First-principles data

At the r2SCAN level, Ag3H2F (space group I4/mmm, no. 139) shows a density of 7.266 g/cm³, a mean distance to the nearest neighbour of 1.848 Å, a lattice constant a of 3.670 Å, a lattice constant c of 11.69 Å and a mean distance from the Ag site to its 6 nearest neighbours of 2.399 Å.

According to HSE06, Bi4Se3O4 (space group Amm2, no. 38) (-3.6% biaxial strain parallel to (010), zero out-of-plane strain) (remark: without LO-TO splitting) has a top optical phonon of 450 cm⁻¹.

According to HSE06, Zr2N (space group P4_2/mnm, no. 136) (lattice parameters set to Ti2N values) has a density of states within about 0.2 eV of the Fermi level of 0.372 states/eV per atom.

At the HSE06 level, Ni2ZnGe (space group P4/mmm, no. 123) shows a density of states within about 0.2 eV of the Fermi level of 0.301 states/eV per atom and a mean Fermi velocity of 8.373 10⁵ m/s.